1. triclinic TaLiTe₃O₁₂ [P1, No. 1]: r²SCAN shifted to the HSE06 gap refractive index at long wavelengths 2.04, electronic permittivity 4.15, refractive index at 589 nm 2.09, birefringence at long wavelengths 0.027, birefringence at 589 nm 0.036, Abbe number 24
2. LaPtSnSi [P21/m]: r2SCAN reflectance (450 nm) 47 %, reflectance (550 nm) 48 %, reflectance (633 nm) 47 %, reflectance (650 nm) 47 %
3. triclinic Mn₃Gd₂Sb₄S₁₂ [P1̄, No. 2]: r2SCAN energy of formation -1.0 eV/atom
4. monoclinic thallium cobalt fluoride (Tl₂CoF₆) [C2/m, No. 12]: r²SCAN+U mean Bader basin volume (Tl) 21.4 Å³, mean Bader basin volume (Co) 7.2 Å³, mean Bader basin volume (F) 12.6 Å³
5. monoclinic calcium aluminum niobium oxide (CaAlNbO₅) [C2/c, No. 15]: r2SCAN density 3.96 g/cm³
6. tetragonal PuInOS₂ [P4/nmm, No. 129]: r2SCAN sizes of spin moments (with spin-orbit coupling, Pu) 3.92 μB, net spin moment (with spin-orbit coupling) 4.43 μB per formula unit
7. monoclinic rubidium lithium germanide (RbLiGe) [C2/m, No. 12]: r²SCAN+rVV10 nearest neighbours (Ge–Ge) 2.33 Å, nearest neighbours (Li–Li) 2.67 Å, nearest neighbours (Rb–Ge) 3.53 Å
8. orthorhombic NpO₂Cl₂ [Pnma, No. 62]: r2SCAN sizes of spin moments (with spin-orbit coupling, Np) 0.71 μB
9. NaCa3RhO6 [R-3c]: r2SCAN electron density of states mass 10 m_e, effective density of conduction states at 300 K 8.2e+20 per cm³, distance to the next conduction band of its spin 0.00 eV, hole mass 3.3 m_e, hole density of states mass 9.8 m_e, effective density of valence states at 300 K 7.7e+20 per cm³
10. tetragonal ScRu₂Al intermetallic [P4/mmm, No. 123]: r2SCAN absorption of a small sphere in water (400 to 700 nm) 17 μm²/μm³, absorption of a small sphere in water (700 to 1350 nm) 6.8 μm²/μm³
11. Ni5SbTe2 [I4/mmm], 121Sb Mössbauer spectrum: r²SCAN+rVV10 isomer shift against InSb (Sb) 3.43 mm/s, quadrupole coupling (Sb) 1.28 mm/s, field gradient Vzz (Sb) -2.92 ×10²¹ V/m², field gradient's asymmetry (Sb) 0.00
12. hexagonal CaPd₂Au₃ intermetallic [P6/mmm, No. 191]: r2SCAN permittivity at 633 nm (ε1) -5.5, permittivity at 633 nm (ε2) 15